First-principles data

Compound & Space group & Theory & Remark & Result \\
\hline
In6NP4As & R3 & mBEEF & doubtful: it includes the strain energy of another functional's geometry & energy of formation -0.20 eV per atom \\
K$_3$Ta$_2$PO$_9$ & P-3m1, no. 164 & DFT-PBEsol & - & shear modulus (Hill average) 143.2 GPa; Young's modulus (Hill average) 350.4 GPa; elastic constant C11 397.6 GPa; elastic constant C12 114.5 GPa; elastic constant C13 120.1 GPa \\